formula, space group, case, functional, theoretical band gap [eV]
MoCo2B4, Immm, -3% biaxial strain in the (010) plane, PBEsol, 0.0
In2AsP, P-4m2, -, PBE0, 1.3